Simulation summary

Q: What does LDA give for tungsten molybdenum oxide (WMoO6) (space group Imma)?
A: The cell volume per atom is 13.6 Å³ per atom.

Q: What does PBEsol give for B2 ZnLa?
A: The electronic density of states near the Fermi level (within about 0.4 eV) is 0.925 states/eV per atom.